reaction NiCp(NO)* → Ni(cyclo[CCHCHCHCH])(NO)* + H* on Ni/Si-terminated NiSi(111) precovered with 4.3 I per nm², slab cell with a surface area of 1.16 nm²
functional: rev-vdW-DF2
remark: this method missed its lab check on clean surfaces' barriers; the barrier may be too high, as the path starts above the reactants' lowest state; the layer rearranges into a higher form than its reference, and a lower one may exist
apparent activation energy relative to the gas-phase reactant: 0.07 eV
transition-state destabilisation relative to the clean surface, both energies referenced to the gas (positive = less stable): 1.18 eV

reaction Ru(dmpd)2* → Ru(CH3C(CH)CHC(CH2)CH3)(dmpd)* + H* on Ru(10-15) precovered with 1.2 dmpd per nm², 1.69 nm² cell, dmpd: 2,4-dimethylpentadienyl
functional: rev-vdW-DF2
remark: this method missed its lab check on clean surfaces' barriers
apparent activation energy relative to the gas-phase reactant: -2.96 eV
transition-state destabilisation relative to the clean surface, both energies referenced to the gas (positive = less stable): 1.70 eV

elementary step *HCHO → *CH₂ + *O on Rh(111) in the presence of 1.9 adsorbed MeCp per nm², slab cell with a surface area of 1.57 nm²
functional: rev-vdW-DF2
remark: this method missed its lab check on clean surfaces' barriers; any barrier to entering the layer is left out
apparent activation energy relative to the gas-phase reactant: -0.04 eV

the reaction SiCl4* → SiCl3* + Cl* on Si-terminated tetragonal WSi2(112) precovered with 6.4 Br per nm², 1.24 nm² cell
functional: optB88-vdW//rev-vdW-DF2
remark: the same calculation in rev-vdW-DF2 missed its lab check on clean surfaces' barriers; the layer has a lower arrangement that the search missed; the surface itself rearranges; counts from the reactant's rearranged layer; the top may be too high, as its layer is in a higher form than the reactant's
apparent activation energy relative to the gas-phase reactant: 1.44 eV

surface reaction SiH₂Cl₂* → SiHCl₂* + H* over MnP-structured RhSi(011), Si-terminated, axes b < a < c, with a preadsorbed F density of 10.1 per nm², slab cell with a surface area of 1.58 nm²
functional: r2SCAN+rVV10//rev-vdW-DF2
remark: the same calculation in rev-vdW-DF2 missed its lab check on clean surfaces' barriers; the layer has a lower arrangement that the search missed; the surface itself rearranges; counts from the reactant's rearranged layer; may include a further rebuilding of the surface; any barrier to entering the layer is left out
apparent activation energy relative to the gas-phase reactant: -0.49 eV

reaction AlH(CH3)2* → Al(CH3)2* + H* on Al-terminated γ-TiAl(110) precovered with 17.5 Al per nm², slab cell with a surface area of 1.37 nm²
functional: optB88-vdW//rev-vdW-DF2
remark: the same calculation in rev-vdW-DF2 missed its lab check on clean surfaces' barriers
apparent activation energy relative to the gas-phase reactant: -0.88 eV
transition-state destabilisation relative to the clean surface, both energies referenced to the gas (positive = less stable): 0.57 eV

reaction Ir(MeCp)(chd)* → Ir(chd)* + (MeCp)* on Ir(211) precovered with 7.7 CO per nm², 1.82 nm² cell, chd: 1,3-cyclohexadiene
functional: rev-vdW-DF2
remark: this method missed its lab check on clean surfaces' barriers; any barrier to entering the layer is left out
apparent activation energy relative to the gas-phase reactant: -1.57 eV

elementary step N₂H₄* → NH₂NH* + H* on Mo(321) precovered with 2.4 cyclopentadienyl groups per nm², slab cell with a surface area of 1.67 nm²
functional: optB88-vdW//rev-vdW-DF2
remark: the same calculation in rev-vdW-DF2 missed its lab check on clean surfaces' barriers; the layer has a lower arrangement that the search missed; any barrier to entering the layer is left out
apparent activation energy relative to the gas-phase reactant: -1.12 eV

loss of CO from adsorbed Ru(CO)₄, giving Ru(CO)₃* and CO*, on Al-terminated RuAl(100) already carrying 5.6 CH₃ per nm², slab cell with a surface area of 1.07 nm²
functional: RPBE//rev-vdW-DF2
remark: the layer rearranges into a higher form than its reference, and a lower one may exist
apparent activation energy relative to the gas-phase reactant: 0.66 eV
transition-state destabilisation relative to the clean surface, both energies referenced to the gas (positive = less stable): 2.60 eV

reaction Ti(N(CH3)2)3(Cp)* → Ti(N(CH3)2)2(Cp)* + N(CH3)2* on Si-terminated C54-TiSi2(111) precovered with 8.8 Cl per nm², slab cell with a surface area of 1.82 nm²
functional: optB88-vdW//rev-vdW-DF2
remark: the same calculation in rev-vdW-DF2 missed its lab check on clean surfaces' barriers; the surface itself rearranges; counts from the reactant's rearranged layer; the top may be too high, as its layer is in a higher form than the reactant's; may include a further rebuilding of the surface; any barrier to entering the layer is left out
apparent activation energy relative to the gas-phase reactant: -0.04 eV

the reaction MoI4* → MoI3* + I* on Si-terminated tetragonal MoSi2(112) precovered with 16.9 Si per nm², 1.24 nm² cell
functional: rev-vdW-DF2
remark: this method missed its lab check on clean surfaces' barriers; the layer has a lower arrangement that the search missed; the surface itself rearranges; counts from the reactant's rearranged layer
apparent activation energy relative to the gas-phase reactant: -3.26 eV

Si₃H₈_ad → SiH₃SiH₂_ad + SiH₃_ad on I-precovered NbSi₂(10-12) (Si-term., 5.2 I_ad/nm²), slab cell with a surface area of 1.53 nm²
functional: r2SCAN+rVV10//rev-vdW-DF2
remark: the same calculation in rev-vdW-DF2 missed its lab check on clean surfaces' barriers; DFT didn't follow the whole path
apparent activation energy relative to the gas-phase reactant: 0.41 eV

the reaction MoCl5* → MoCl4* + Cl* on Si-terminated Mo3Si(110) precovered with 7.4 Cl per nm², 1.35 nm² cell
functional: RPBE//rev-vdW-DF2
remark: the layer rearranges into a higher form than its reference, and a lower one may exist
apparent activation energy relative to the gas-phase reactant: 3.29 eV

surface reaction SiH₃N(C(CH₃)(NCH(CH₃)₂))(CH(CH₃)₂)(ads) → iPr-amd(ads) + SiH₃(ads) on Cu(111), iPr-amd: N,N'-diisopropylacetamidinate
functional: optB88-vdW//rev-vdW-DF2
remark: the same calculation in rev-vdW-DF2 missed its lab check
apparent activation energy relative to the gas-phase reactant: -0.39 eV

the reaction NiCp(NO)* → Ni(cyclo[CCHCHCHCH])(NO)* + H* on Ni-terminated δ-Ni2Si(100) (axes b < a < c) precovered with 2.9 N(CH3)2 per nm², 1.05 nm² cell
functional: optB88-vdW//rev-vdW-DF2
remark: the same calculation in rev-vdW-DF2 missed its lab check on clean surfaces' barriers; the surface itself rearranges
apparent activation energy relative to the gas-phase reactant: -1.12 eV
transition-state destabilisation relative to the clean surface, both energies referenced to the gas (positive = less stable): 0.55 eV

reaction Si2Cl6* → SiCl2SiCl3* + Cl* on Si-terminated PtSi(011) (axes b < a < c) precovered with 5.7 Cl per nm², slab cell with a surface area of 1.58 nm²
functional: RPBE//rev-vdW-DF2
remark: the surface itself rearranges; DFT didn't follow the whole path
apparent activation energy relative to the gas-phase reactant: 3.66 eV

reaction Al(hfac)Cl2* → AlCl2* + hfac* on Al/Cu-terminated θ-CuAl2(101), hfac: hexafluoroacetylacetonate
functional: RPBE//rev-vdW-DF2
remark: DFT didn't follow the whole path
apparent activation energy relative to the gas-phase reactant: 1.16 eV

reaction Al(CH3)2Cl* → Al(CH3)2* + Cl* on Al/Sc-terminated Al3Sc(111) precovered with 2.5 (MeCp) per nm², slab cell with a surface area of 2.03 nm²
functional: RPBE//rev-vdW-DF2
remark: the surface itself rearranges; the layer rearranges into a higher form than its reference, and a lower one may exist; may include a further rebuilding of the surface
apparent activation energy relative to the gas-phase reactant: 1.00 eV